Within r2SCAN+rVV10//rev-vdW-DF2, the reaction CH3* + O* → CH2* + OH* on the Mo(110) surface (remark: the same calculation in rev-vdW-DF2 missed its lab check) is found to have an activation barrier from the separately adsorbed reactants of 1.44 eV.
the elementary step cyclo[CH(O)CHCHCHCHCH]* + O* -> cyclo[CCHCH(O)CHCHCH]* + OH* on the Ir(211) surface was studied in RPBE//rev-vdW-DF2, where its activation barrier from the separately adsorbed reactants equals 1.84 eV.
Within r2SCAN+rVV10//rev-vdW-DF2, the reaction Ru(tmm)* + O* → Ru(CH2C(CH)CH2)* + OH* on Ru(10-11) (tmm: trimethylenemethane) (remark: the same calculation in rev-vdW-DF2 missed its lab check) is found to have an activation barrier from the separately adsorbed reactants of 1.46 eV.
Within rev-vdW-DF2, the reaction Rh(CH2CHCH2)3* + O* → Rh(CH2CHCH2)2(CH2CHCH)* + OH* on the Rh(211) surface (remark: this method missed its lab check) is found to have an activation barrier from the separately adsorbed reactants of 1.25 eV.
Within r2SCAN+rVV10//rev-vdW-DF2, the conversion of H2O* and O* into 2 OH* on Al3Sc(111) terminated by both aluminum and scandium (remark: the same calculation in rev-vdW-DF2 missed its lab check) is found to have an activation barrier from the separately adsorbed reactants of 0.52 eV.
Within RPBE//rev-vdW-DF2, the reaction MoO2Cl2* + H* → MoO2Cl* + HCl* on Si-terminated tetragonal MoSi2(112) precovered with 7.3 H per nm² (1.24 nm² cell) (remark: the surface itself rearranges; the layer rearranges into a higher form than its reference, and a lower one may exist; an adsorbed state may be short-lived; it may split as it lands; the barrier may be far too high, as the path may not begin at the reactant's lowest pose) is found to have an activation barrier from the separately adsorbed reactants of 2.70 eV.
Within optB88-vdW//rev-vdW-DF2, the reaction NH* + O* → OH* + N* on Si-terminated CoSi2(111) precovered with 5.4 SiCl per nm² (1.12 nm² cell) (remark: the same calculation in rev-vdW-DF2 missed its lab check on clean surfaces' barriers; a lower minimum lies just before the saddle; only an estimate, as no saddle converged; the top lies below the separated reactants or products) is found to have an activation barrier from the separately adsorbed reactants of 0.32 eV.
Within rev-vdW-DF2, the reaction H2* + F* → HF* + H* on Al-terminated Al3Ta(110) (remark: this method missed its lab check) is found to have an activation barrier from the separately adsorbed reactants of 1.52 eV.
Within RPBE//rev-vdW-DF2, the reaction CH2C(O)CHC(O)CHO* + O* → CH2C(O)CHC(O)CO* + OH* on the Cu(111) surface is found to have an activation barrier from the separately adsorbed reactants of 0.53 eV.
Within r2SCAN+rVV10//rev-vdW-DF2, the surface reaction Nb(CH3O)2_ads + H_ads → Nb(CH3O)_ads + CH3OH_ads on Si-terminated NbSi2(10-12) (remark: the same calculation in rev-vdW-DF2 missed its lab check; a lower path, on which other bonds change too, may exist; only an estimate, as no saddle converged) is found to have an activation barrier from the separately adsorbed reactants of 2.09 eV.
Within rev-vdW-DF2, the reaction CH3CH* + O* → CH3C* + OH* on the W(110) surface (remark: this method missed its lab check) is found to have an activation barrier from the separately adsorbed reactants of 1.18 eV.
Within rev-vdW-DF2, the reaction CH3C(O)NC* + O* → CH2C(O)NC* + OH* on the Ni(111) surface (remark: this method missed its lab check) is found to have an activation barrier from the separately adsorbed reactants of 1.25 eV.
the reaction TiBr* + H* → Ti* + HBr* on Al-terminated Al3Ti(110) was studied in optB88-vdW//rev-vdW-DF2 (remark: the same calculation in rev-vdW-DF2 missed its lab check; the program warned about an electronic state; a lower minimum lies just before the saddle; the saddle is mainly another motion than the bond's breaking), where its activation barrier from the separately adsorbed reactants equals 2.48 eV.
Within optB88-vdW//rev-vdW-DF2, the surface step H2O* + I* ⟶ HI* + OH* on tetragonal WSi2(112) terminated by Si (remark: the same calculation in rev-vdW-DF2 missed its lab check; a lower minimum lies just before the saddle; the top lies below the separated reactants or products) is found to have an activation barrier from the separately adsorbed reactants of 0.27 eV.
Within rev-vdW-DF2, the reaction of adsorbed Al(CH3)3 with adsorbed TiF4 to give adsorbed Al(CH3)3F and adsorbed TiF3 on Al-terminated γ-TiAl(110) (remark: this method missed its lab check; a much lower path may exist; only an estimate, as no saddle converged; further bonds break past the saddle) is found to have an activation barrier from the separately adsorbed reactants of 1.76 eV.